compound	space group	system	functional	remark	result	measured
lithium metahafnate (Li2HfO3)	Cmmm, no. 65	-	HSE06	-	magnetic moment per atom 0.00 μB per atom	-
K2Li2SnTe4	Fmm2, no. 42	-	r2SCAN+rVV10	-	formation energy -0.94 eV atom⁻¹	-
Sc8MgC5	C2/m, no. 12	-	r2SCAN	-	elongation of the equilibrium crystal habit 1.09; flatness of the crystal's equilibrium form 1.11; surface area fraction of the dominant form on the equilibrium crystal shape 21 %; Wulff-shape surface energy Σγ_hkl A_hkl/ΣA_hkl 1.397 J m⁻²; formation energy at a particle size of 5 nm -0.356 eV atom⁻¹; sphericity (Wulff construction) 0.92	-
Rb2Cd2O3	P2_1/c, no. 14	(100) face	r2SCAN	-	γ_surf 0.51 J m⁻²	-
Ba8PrCr7F40	P1, no. 1	-	r2SCAN+U	-	crystallographic density Dx 4.88 g/cm3	-
Sc4InSe6	Cmcm, no. 63	-	r2SCAN+rVV10	-	magnetic moment per atom 0.00 μB per atom	-
Ta2V3Os	R-3m, no. 166	(10-17) face	r2SCAN	-	γ_surf 3.56 J m⁻²	-
ximengite (bismuth orthophosphate)	-	-	HSE06	-	calculated Eg 5.83 eV	BiPO4 (phase not stated): band gap = 3.7 eV
MgCd2ZnTe4	I-4	-	the study of doping limits (r2SCAN+rVV10, against HSE06's band edges)	-	n-type pinning energy below the CBM 0.11 eV; EF − EV at the p-type doping limit -0.04 eV	-
LaNi	Cmcm, no. 63	-	r2SCAN	-	cell volume per atom 22.7 Å³/atom	-
CuAu-type InGaAs2	-	(112) face	r2SCAN+rVV10	-	ionization potential (IP) 5.13 eV	-
BaNiAl4	Pmma, no. 51	-	r2SCAN	-	bulk modulus 56 GPa	-
Mn2VO5	Pnma, no. 62	-	HSE06	the magnetic order is undecided	maximum atomic magnetic moment μ_max 4.18 μ_B; saturation magnetization 0.12 T; energy change from FM to the most stable non-FM ordering -28 meV per magnetic atom	-
MgBeSn2P4	I-4, no. 82	Ag_i	r2SCAN, against HSE06's band edges	-	position of the defect's donor level below E_CBM 0.40 eV; acceptor ionization energy 1.47 eV; depth of the deepest CTL from the closest band edge 0.40 eV	-
La3AlO6	Cmc21	(110) surface	r2SCAN	-	γ_surf 0.89 J m⁻²	-
Yb3Ge5	P-62m	(10-10) surface	RPBE	on the YbGe side of (10−10), next to Ge and Yb	DFT-RPBE N2 dissociation barrier relative to the adsorbed molecule 1.89 eV; RPBE dissociative adsorption energy of N2 (adjacent fragments) 0.03 eV; RPBE energy of the N2 dissociation transition state relative to the gas-phase molecule and clean surface 1.695 eV	-
Pd2Zn	Pnma	-	r2SCAN	-	bulk modulus 166 GPa	-
LaAuSb	P6_3/mmc, no. 194	-	r2SCAN	-	crystallographic density Dx 9.34 g/cm3; formation energy with respect to competing phases 3 meV per atom; E_coh 4.42 eV atom⁻¹; density of states at the Fermi level 0.04 per eV per atom	-
Sr2Ir3O8	C2/m, no. 12	-	r2SCAN	-	elastic shear modulus 41 GPa; modulus of elasticity 111 GPa	-
RuIr5	Cmmm, no. 65	-	r2SCAN	-	elongation of the equilibrium crystal habit 1; flatness of the crystal's equilibrium form 1.026; Wulff-shape surface energy Σγ_hkl A_hkl/ΣA_hkl 2.75 J m⁻²; formation energy at a particle size of 5 nm 0.278 eV atom⁻¹; sphericity (Wulff construction) 0.92	-
Lu24Cu7FeO48	P-1, no. 2	-	r2SCAN+U	-	elastic shear modulus 76 GPa; modulus of elasticity 197 GPa	-
BaAu11Zn	C2/m, no. 12	-	r2SCAN	-	magnetic moment per atom 0.00 μB per atom	-
ZrNiAl	P-62m, no. 189	-	r2SCAN	-	crystallographic density Dx 6.18 g/cm3; formation energy with respect to competing phases -60 meV per atom; E_coh 5.32 eV atom⁻¹; density of states at the Fermi level 0.35 per eV per atom	-
ZrSnF6	P2/c	(010) surface	r2SCAN	-	γ_surf 0.10 J m⁻²	-
Bi2TeS2	R3m	neutral S vacancy	r2SCAN	-	change in net spin moment caused by a single vacancy 0.00 μ_B	-
Be8Sn7CAs12P4	P1, no. 1	-	r2SCANh	-	calculated E_gap with SO coupling 0.99 eV; crystallographic density Dx 4.90 g/cm3; formation energy with respect to competing phases 128 meV per atom	-
Hf4SnC3	P6_3/mmc, no. 194	(10-10) face	r2SCAN+rVV10	-	γ_surf 2.36 J m⁻²	-
Sr3Ni2Al9	Immm, no. 71	(011) face, NSP calculation	r2SCAN+rVV10	perhaps lowered by a distortion	γ_surf 1.02 J m⁻²	-
Sc4Bi3Te	Cmmm	-	r2SCAN+rVV10	-	elongation of the equilibrium crystal habit 1.06; flatness of the crystal's equilibrium form 1; Wulff-shape surface energy Σγ_hkl A_hkl/ΣA_hkl 0.62 J m⁻²; formation energy at a particle size of 5 nm -0.832 eV atom⁻¹; sphericity (Wulff construction) 0.81	-
Ho5BTe4	C2/m, no. 12	-	r2SCAN	-	Wulff-shape surface energy Σγ_hkl A_hkl/ΣA_hkl 0.62 J m⁻²; surface area fraction of the dominant form on the equilibrium crystal shape 64 %; flatness of the crystal's equilibrium form 1.014; elongation of the equilibrium crystal habit 1.17; sphericity (Wulff construction) 0.85; formation energy at a particle size of 5 nm -1.228 eV atom⁻¹	-
Sc2MgGe2	P4/mbm, no. 127	(211) face	r2SCAN	-	γ_surf 1.28 J m⁻²	-
FeIr4	I4/m, no. 87	(231) face	r2SCAN+rVV10	-	γ_surf 3.16 J m⁻²	-